1. interstitial oxygen in low-density amorphous InGaZnO4 (5.53 g/cm³), at a site where it rests at charge 0 as a peroxide ion, with O bonded to Ga at 1.87 Å, Zn at 1.95 Å, and O bonded to Zn at 1.96 Å, Zn at 2.19 Å, Fermi level at the conduction band minimum, against ½O2: HSE06 hybrid DFT (remark: a learned potential made the glass; not checked against measurements, and a related check on crystals missed; one site in one model) energy required to form the defect in charge state -2 -2.00 eV
2. amorphous indium-zinc oxide (5:1 In:Zn), O atom (neighbours Zn at 2.08 Å (which has 4 O), In at 2.09 Å (5 O), In at 2.17 Å (5 O), In at 2.37 Å (6 O)), defect-free, quenched sample 1, 1 eV broadening, energy scale calibrated to ZnO's measured peak: r2SCAN with half a core hole (remark: such values missed their lab check; a learned potential made the glass) O K-edge absorption onset at a cross section of 0.25 Mb 531.27 eV, O K-edge absorption centroid position in the 528–548 eV window 538.11 eV, 1st peak energy in O K-XANES (of 4 peaks) 533.2 eV, absorption peak position E_peak at the O K edge (peak 2 of 4) 537.1 eV, energy position of peak 3 of 4 in the O K-edge absorption spectrum 539.2 eV, location of the 4th of 4 maxima in the O K-edge absorption cross-section 545.4 eV
3. diffusion of the pair of substitutional Al and a vacancy on Si sites along the Σ11 (113)[1-10] symmetric tilt grain boundary in fluorite NiSi2: DFT (PBEsol) (remark: not checked against measurements) [1-10] migration barrier 2.07 eV, [33-2] migration barrier 2.55 eV, lowest activation energy for migration along the boundary minus that in the bulk 0.76 eV, migration barrier in the easiest direction minus the bulk's, plus the segregation energy 0.03 eV
4. wurtzite-structured Al0.67Sc0.33N(0001) thin film with ruthenium (0001) top and bottom electrodes shorted together, 8 cation planes thick, ordered alloy with zigzag chains of the rarer cation, hcp Ru strained to fit the film, abrupt single-domain model, with 1/3 N added for each outermost cation at its top interface, polarized toward the top interface: PBEsol with a finer k-mesh on r2SCAN+rVV10 geometries (remark: the same calculation in HSE06 missed its lab check) Φn (P pointing away from the interface) 1.13 eV, n-type Schottky barrier with polarisation pointing towards the interface 1.60 eV, Schottky barrier for holes ΦBp (P away from the contact) 1.71 eV, depth of the valence-band maximum below the electrode Fermi level (P toward the interface) 1.24 eV
5. silicon, Sb–Au defect pair (Sb(Si)–Au(Si)), charge 0, spin 1, about C3v symmetry, nucleus: Si with 4 Si at 2.36 Å, 5.9 Å from the atom with the most spin, mean of 6 alike: r2SCAN on HSE06 geometries (remark: the ground state is unsure) spin density integrated over the atom's Voronoi cell 0.035 electrons
6. gallium phosphide [F-43m], interstitial Na at the (110) antiphase boundary, after sliding sideways from the ideal structure, charge +1, relative to its lowest site in the bulk: HSE06 on r2SCAN geometries (VASP) (remark: not checked against measurements) E_seg (1.0 Å from the fault midplane, coordinated by 5 Ga + 5 P) -0.038 eV, E_seg (2.9 Å from the fault midplane, coordinated by 4 Ga + 6 P) -0.102 eV
7. individual Na atom on an uncovered RuAl(110) substrate: transition-state theory on rev-vdW-DF2 (remark: the same calculation in r2SCAN+rVV10 missed its lab check on barriers) rate constant k_hop(25 °C) per path, second easiest direction 3.3e+09 s⁻¹, rate constant k_hop(100 °C) per path, second easiest direction 1.2e+10 s⁻¹, rate constant k_hop(250 °C) per path, second easiest direction 5e+10 s⁻¹
8. SiO2(101) (α-cristobalite, 4.9 single silanols/nm²), band of the bend of OH bonded to Si (mixed with the Si-O stretch of OH bonded to Si; motion of the slab's own bonds; one mode per cell) at the reacting site before the step O-H* + Ru(EtCp)(dmpd) → O-Ru(dmpd)* + EtCpH (dmpd = 2,4-dimethylpentadienyl), 1.6 nm² cell: DFT (PBEsol) (remark: not checked against measurements; rough, from few k-points) infrared intensity per cell, sum of the two in-plane polarizations 110 km/mol
9. gas-phase dissociative ionization e⁻ + BMe2(OCH2CF3) → BMe(OCH2CF3)⁺ + CH3 + 2 e⁻: CCSD(T)//ωB97X-D3(BJ) (remark: not checked against measurements) thermochemical threshold at 0 K 10.56 eV
10. amorphous In-Ga-Zn-O (In:Ga:Zn = 3:1:1), O atom (bonded to 1 In, 1 Ga and 1 Zn at 1.82 to 2.04 Å), defect-free, quenched sample 5: HSE06 on r2SCAN geometries (remark: such values missed their lab check; a learned potential made the glass) ¹⁷O quadrupolar coupling constant C_Q 5.39 MHz
11. Ru(0001), with a full layer of H in fcc hollows, intact adsorbed CF3, coverage 0.99 per nm²: r2SCAN on r2SCAN+rVV10 geometries (remark: at best metastable, as a reacted form is lower) work function with the adsorbate present 5.54 eV
12. the aqueous reaction HOCl + GeH2(SiH3)2 → HCl + GeH(OH)(SiH3)2, undissociated molecules at 1 mol/L in pure water, no explicit solvent: DLPNO-CCSD(T)/CBS//B3LYP-D4 plus ωB97M-V/SMD solvation (remark: checked against only a few measurements) ΔrG(25 °C) -264.2 kJ mol⁻¹